Simulation summary

Crystal & Symmetry & System & Theory & Remark & Result \\
\hline
beta-Ga2O3 & C2/m & S-for-O substitution complexed with a Ga vacancy defect (S_O–Vac_Ga), Ga site with 4 O neighbours at a mean 1.84 Å and O site with 3 Ga neighbours at a mean 1.87 Å, magnetic moment 0 μ_B at q = +3 and 1 μ_B at q = +2 & DFT-HSE06 & it has rearranged away from the named sites; the same atoms are lower as another defect; one charge is never the lowest (negative U); one vibration describes it poorly; such values missed their lab check & Huang Rhys factor (charge +3, from the geometry of charge +2) 90; effective phonon energy (charge +3, along the +3/+2 configuration coordinate) 16 meV; effective phonon energy (charge +2, along the +3/+2 configuration coordinate) 21 meV \\
tetragonal (P42/nmc) Hf0.5Zr0.5O2 with Ba on 6.25% of the cation sites and compensating vacancies on 3.12% of the O sites & - & clamped to the polar phase's (001) plane at 0% biaxial strain, in its own lowest orientation, one quasi-random Hf15Zr15Ba2O62 cell & DFT-PBEsol & the same calculation in r2SCAN+rVV10 missed its lab check; the tetragonal cell is distorted, and is tetragonal only on average & energy relative to the polar Pca21 film 8.4 meV per formula unit \\
bare (110) surface of rutile SnO2 & - & C atom (in C2H3O2; bonded to 2 O and C) of reacted acetic acid (split into C2H3O2 (on Sn) and H (on O)), surface coverage 0.78 nm⁻² & HSE06 ΔSCF on r2SCAN+rVV10 geometries & not checked against measurements; other products may be lower; less sure, as electrons probably drifted into a level that the hole pulls down & core-level C 1s binding-energy shift (relative to C bonded to 2 O and C in gaseous AcOH) 0.17 eV \\
cubic InP & F-43m & N-for-P substitution complexed with a P vacancy defect (N_P–Vac_P), charge +1, atom: In with 1 N at 2.18 Å and 2 P at 2.53 to 2.54 Å, 2.2 Å from the defect & PBEsol ΔSCF on r2SCAN geometries & such values missed their lab check, which had only other elements; one k-point can split like atoms by about 0.3 eV; less sure, as charge may have moved towards the hole & core-level In 3d binding-energy shift (relative to the perfect crystal) 0.79 eV \\
vacancy-compensated Ga-doped Pca2₁ ZrO2, Ga on 6.25% of cation sites and vacancies on 1.56% of O sites & - & in-plane lattice fixed to the polar phase's (001) plane at -1% biaxial strain, most stable orientation of this phase, one Zr30Ga2O63 special quasirandom structure & HSE06 on r2SCAN+rVV10 geometries & not checked against measurements & calculated band gap (counting any defect levels) 5.20 eV \\
A-type La2O3 & - & Ge-for-La substitution complexed with H at an interstitial site (Ge_La–H_i), charge +1, spin 1/2, about Cs symmetry, nucleus: La with 7 O at 2.34 to 2.68 Å, 3.46 Å from the atom with the most spin, mean of 2 alike & PBEsol on HSE06 geometries & this charge is never the stable one; the isotropic part lacks core polarization & isotropic ¹³⁹La hyperfine coupling a 22.4 MHz; axial ¹³⁹La hyperfine coupling b (A∥ = a + 2b) 0.98 MHz \\
amorphous mixed oxide of indium, gallium and zinc in the atomic proportions 2:3:1 & - & O atom (bonded to 2 In and 2 Zn; 2.67 Å from the defect) at an O vacancy (charge +2; the missing O was bonded to 2 Ga and 1 Zn; nearest metals Zn at 2.2 Å, In at 2.5 Å, Ga at 2.7 Å, Ga at 3.0 Å and Zn at 3.2 Å) & DFT-r2SCAN & not checked against measurements; a learned potential made the glass; without the cell's charged background, about 0.2 eV higher per unit of positive charge; with the core hole its sign may differ & initial-state O 1s binding-energy shift (relative to its element's mean in the defect-free film) 0.03 eV; initial-state O 1s binding-energy shift (relative to the same atom without the defect) 0.41 eV \\
amorphous SiO2 surface with 4.1 OH nm⁻² & - & etch step (*O)3SiF + HF(g) + HF(g) → (*O)2SiF2 + *OH + HF(g) (HF breaking the Si-O back bond, with a second HF as the proton's relay), site with one Si atom initially bonded to one F (1.59 Å) and three O (1.60, 1.62, 1.63 Å), 1.45 nm² surface cell & transition-state theory on rev-vdW-DF2//r2SCAN+rVV10 & r2SCAN+rVV10 missed its lab check on barriers; a higher saddle may lie on the way; one patch of a glass that a learned potential made; one site of one small amorphous model; the reference surface relaxed to a lower form; the surface is metastable, as it has a lower form & log10 of the rate constant of crossing the barrier in s⁻¹ (from the adsorbed state, 25 °C) -4.8; log10 of the rate constant of crossing the barrier in s⁻¹ (from the adsorbed state, 250 °C) 2.3; log10 of the rate constant of crossing the barrier in s⁻¹ (from the adsorbed state, 600 °C) 6.1 \\
amorphous indium gallium oxide with an atomic In:Ga ratio of 1:5 & - & O atom (neighbours Ga at 1.83 Å (which has 4 O), Ga at 1.88 Å (4 O), Ga at 1.92 Å (4 O); 2.42 Å from the defect) at an O vacancy (charge +2; the missing O was bonded to 3 Ga; nearest metals Ga at 2.2 Å, Ga at 2.6 Å, Ga at 2.9 Å, Ga at 3.1 Å and Ga at 3.1 Å), 1 eV broadening applied, energy calibrant: measured ZnO peak & r2SCAN with half a core hole & such values missed their lab check; a learned potential made the glass & onset of the O K-edge absorption (where the cross-section reaches 0.25 Mb) 533.07 eV; centroid of the O K-edge absorption (over 528 to 548 eV) 539.27 eV; peak energy of the O K-edge absorption (1st of 3 peaks) 537.5 eV; peak energy of the O K-edge absorption (2nd of 3 peaks) 538.9 eV; peak energy of the O K-edge absorption (3rd of 3 peaks) 543.0 eV \\
4H-SiC & - & Al-for-Si substitution complexed with a Be-for-Si substitution (Al_Si–Be_Si), 4H polytype, charge 0, spin 1/2, on the hexagonal site of Si and the quasi-cubic site of Si, about Cs symmetry, nucleus: Si with 4 C at 1.87 to 1.90 Å, 1.87 Å from the atom with the most spin, mean of 2 alike, the higher in isotropic coupling's size of 2 such & PBEsol on HSE06 geometries & the ground state is unsure; a mean over unlike nuclei or directions; may be spin-contaminated; the isotropic part lacks core polarization & isotropic ²⁹Si hyperfine coupling a 8.58 MHz; axial ²⁹Si hyperfine coupling b (A∥ = a + 2b) 0.12 MHz \\
beryllium-doped Si3Ge (P-4m2) containing 7.5×10²⁰ cm⁻³ of substitutional Be_Ge (6.25% of that sublattice) & - & ordered alloy, neutral dopants in a periodic supercell, undoped r2SCAN lattice parameters, without SOC & HSE06 on r2SCAN geometries & this method missed its lab check & optical effective mass along c (undoped host with as many holes in rigid bands) 0.374 m_e; optical effective mass perpendicular to c (undoped host with as many holes in rigid bands) 0.375 m_e \\
luzonite Ga0.75Al0.25As & P-43m & Au-for-Ga substitution (Au_Ga), ordered structure, atoms exchanged with the bulk elements & DFT-HSE06 & not converged with the cell's size; a lower state may be missing; not checked against measurements & formation energy with Fermi level at valence band top (charge 0) 2.77 eV \\